First-principles data

With ωB97M-V//ωB97X-D3(BJ), we obtain for gaseous W(SiHCl2)Br4 a ground-state spin multiplicity (2S+1) of 2. With RPBE, we obtain for B diffusion along the coincidence interface of Cu(111) with Ru(0001) (matched at 13:12 surface cells, rotated by 16.1°, Ru strained by -2.7% and -2.7%) (remark: the same calculation in r2SCAN missed its lab check; an idealized interface) a migration activation energy E_m of the B interstitial along [-101] of 0.78 eV and a migration activation energy E_m of the B interstitial along [1-21] of 0.78 eV.